{"formula": "C₁₃H₁₅NO₃", "sg": "P1̄", "xc": "r2SCAN+rVV10", "elastic tensor component C11 [GPa]": 22.8, "elastic tensor component C12 [GPa]": 10.7, "elastic tensor component C13 [GPa]": 13.8, "elastic tensor component C22 [GPa]": 22.6, "elastic tensor component C23 [GPa]": 9.8, "elastic tensor component C33 [GPa]": 18.1}
{"formula": "Eu4 F1 Na5 O16 Si4", "sg": "I4̄", "xc": "r2SCAN meta-GGA", "elastic tensor component C11 [GPa]": 155, "elastic tensor component C12 [GPa]": 78.0, "elastic tensor component C13 [GPa]": 69.9, "elastic tensor component C33 [GPa]": 189, "elastic tensor component C44 [GPa]": 50.5, "elastic tensor component C66 [GPa]": 38.6}
{"formula": "La13 Zn2", "sg": "P1̄", "xc": "r2SCAN meta-GGA", "elastic tensor component C44 [GPa]": 20.3, "elastic tensor component C55 [GPa]": 13.9, "elastic tensor component C66 [GPa]": 15.5, "elastic tensor component C14 [GPa]": 0.7, "elastic tensor component C15 [GPa]": 4.2, "elastic tensor component C16 [GPa]": 0.6}
{"formula": "Mg2 Mn1 N3", "sg": "Cmc2₁", "xc": "r2SCAN meta-GGA", "elastic tensor component C44 [GPa]": 87.3, "elastic tensor component C55 [GPa]": 80.5, "elastic tensor component C66 [GPa]": 54.9}
{"formula": "Sc1 Se3 Y1", "sg": "C2", "xc": "r2SCAN+rVV10", "elastic tensor component C11 [GPa]": 100, "elastic tensor component C12 [GPa]": 23.7, "elastic tensor component C13 [GPa]": 30.8, "elastic tensor component C22 [GPa]": 102, "elastic tensor component C23 [GPa]": 28.8, "elastic tensor component C33 [GPa]": 87.5}
{"formula": "Ba1 Ni1 Rh2", "sg": "R3m", "xc": "r2SCAN meta-GGA", "elastic tensor component C11 [GPa]": 210, "elastic tensor component C12 [GPa]": 94.7, "elastic tensor component C13 [GPa]": 16.4, "elastic tensor component C33 [GPa]": 128, "elastic tensor component C44 [GPa]": 9.3, "elastic tensor component C14 [GPa]": 6.8}
{"formula": "AgNi2VS4", "sg": "P-42m", "xc": "r2SCAN meta-GGA", "elastic tensor component C11 [GPa]": 93.7, "elastic tensor component C12 [GPa]": 18.3, "elastic tensor component C13 [GPa]": 17.6, "elastic tensor component C33 [GPa]": 71.4, "elastic tensor component C44 [GPa]": 4.8, "elastic tensor component C66 [GPa]": 14.4}
{"formula": "Cu2 In1 O4", "sg": "I4₁/a", "xc": "r2SCAN meta-GGA", "elastic tensor component C11 [GPa]": 281, "elastic tensor component C12 [GPa]": 125, "elastic tensor component C13 [GPa]": 113, "elastic tensor component C33 [GPa]": 316, "elastic tensor component C44 [GPa]": 62.1, "elastic tensor component C66 [GPa]": 58.3}
{"formula": "Ag4 Au5 Ga1", "sg": "P1̄", "xc": "r2SCAN meta-GGA", "elastic tensor component C45 [GPa]": 3.2, "elastic tensor component C46 [GPa]": 3.1, "elastic tensor component C56 [GPa]": 4.4}
{"formula": "Ir1 P1 Te1", "sg": "P2₁/c", "xc": "r2SCAN meta-GGA", "elastic tensor component C44 [GPa]": 90.6, "elastic tensor component C55 [GPa]": 72.1, "elastic tensor component C66 [GPa]": 103, "elastic tensor component C15 [GPa]": 19.0, "elastic tensor component C25 [GPa]": -5.5, "elastic tensor component C35 [GPa]": -6.0}
{"formula": "O1 Ti3 Zn1", "sg": "Cmcm", "xc": "r2SCAN meta-GGA", "elastic tensor component C44 [GPa]": 79.4, "elastic tensor component C55 [GPa]": 112, "elastic tensor component C66 [GPa]": 136}
{"formula": "Ir5 Mn3", "sg": "Cmmm", "xc": "r2SCAN meta-GGA", "elastic tensor component C44 [GPa]": 200, "elastic tensor component C55 [GPa]": 193, "elastic tensor component C66 [GPa]": 196}